Simulation summary

Formula  Symmetry  System  Functional  Remark  ΔE_sub [eV]
hexagonal ordered W0.5Mo0.5S2  P-6m2, no. 187  Sb incorporated on the Mo sublattice, +2% (0001) epitaxial strain, dopant fraction 1/4  DFT (PBEsol)  doubtful: it includes the strain energy of another functional's geometry  5.89
orthorhombic HfZrTi2Se8 (hafnium zirconium titanium selenide)  Pmm2, no. 25  Al incorporated on the Ti sublattice (site 1 of 2), site fraction 1/4  vdW-DF-cx  doubtful: it includes the strain energy of another functional's geometry  1.43
trigonal Al2In4PSb5  P3m1, no. 156  Se incorporated on the Sb sublattice (site 1 of 5), site fraction 1/15  DFT (PBEsol)  -  -0.45
trigonal MoS2Se2Ta  P3m1, no. 156  N incorporated on the S sublattice (next to 3 Ta), site fraction 1/8  optB88-vdW  -  0.87